DFT results

Ag2ZrSn (P4/mmm) by DFT-r2SCAN -> ΔHf -0.20 eV atom⁻¹
monoclinic C12H8Cl2N4Pd (P21/c) by r2SCAN+rVV10 -> effective hole mass along a direction 7° from the a axis 1.6 m_0, valence-band hole effective mass at an angle of 7° to the reciprocal axis c* 8.7 m_0
orthorhombic CoUO4 (Imma) by r2SCAN+U -> Co 3d orbital occupancy per atom 7.1, VBM-referenced center of mass of the occupied Co 3d partial DOS -2.75 eV, U 6d orbital occupancy per atom 1.6, VBM-referenced center of mass of the occupied U 6d partial DOS -4.14 eV, U 5f orbital occupancy per atom 2.4, VBM-referenced center of mass of the occupied U 5f partial DOS -2.43 eV
C4H10DyN3O12 (P-1) by r2SCAN+rVV10 shifted to the HSE06 gap (remark: 4f levels left out) -> E_onset (direct absorption, α = 1/μm) 5.26 eV, theoretical offset of the absorption onset above the band gap 0.07 eV, E_onset (direct absorption, α = 10/μm) 6.53 eV, optical absorption coefficient for vertical transitions at a wavelength of 589 nm 0.00 per μm, theoretical maximum power conversion efficiency of a 0.5 μm thick solar cell from direct absorption 0.0 %
monoclinic NiPdAlF6 (C2/c) by r2SCAN+U -> effective mass of electrons 9.80 m_0
orthorhombic Nb2PdPt (Cmmm) by DFT-r2SCAN -> average Bader volume per Nb atom 13.8 Å³, average Bader volume per Pd atom 17.2 Å³, average Bader volume per Pt atom 19.6 Å³
cubic Ti2IrCu (Fm-3m) by DFT-r2SCAN -> ΔHf -0.55 eV atom⁻¹
tetragonal LaY2AlC (P4/mmm) by DFT-r2SCAN -> ΔHf -0.41 eV atom⁻¹
orthorhombic Cu2ZnGeSe2S2 (Fmm2) by DFT-r2SCAN -> magnitude of CQ(Zn) 5.43 MHz, max. NQR freq. (Zn) 1.57 MHz, EFG tensor eigenvalue Vzz for Ge -1.11 ×10²¹ V/m², (Vxx − Vyy)/Vzz at the Ge site 0.07, magnitude of CQ(Ge) 5.24 MHz, max. NQR freq. (Ge) 0.874 MHz
hexagonal SrCdAsH (P63mc) by DFT-r2SCAN -> non-SOC r2SCAN band gap 1.50 eV
rhombohedral CuS2 (R-3m) by DFT-r2SCAN -> ρλ along the worst axis 14.0 ×10⁻¹⁶ Ω m²
tetragonal Ba4SbAsO (I4mm) by r2SCAN+rVV10 -> hydrostatic pressure coefficient of the energy gap -44.3 meV/GPa, theoretical volume deformation potential of the band gap aV 1.73 eV, theoretical dE_g^dir/d ln V 1.73 eV, inverse volume compressibility 39.0 GPa
cubic SiO2 (Ia-3d) by DFT-r2SCAN -> energy above the ground-state hull 14 meV per atom, energy of cohesion 6.46 eV atom⁻¹, ρ_calc 2.30 g/cm³; vs experiment: SiO2 (amorphous, silica glass): density = 2.21 g/cm³; SiO2 (α): cohesive energy = 1851 kJ/mol (0 K, from formation enthalpies)
rhombohedral Ti2Fe3Ge2 (R3m) by DFT-r2SCAN -> mean atoms-in-molecules (AIM) charge on Ti 1.32 e, mean atoms-in-molecules (AIM) charge on Fe -0.49 e, mean atoms-in-molecules (AIM) charge on Ge -0.59 e
hexagonal UCoAl (P-62m) by DFT-r2SCAN -> interband ε2 averaged over 800–2500 nm 41
orthorhombic LaPd3P (Aea2) by DFT-r2SCAN -> DOS(EF) 0.19 per eV per atom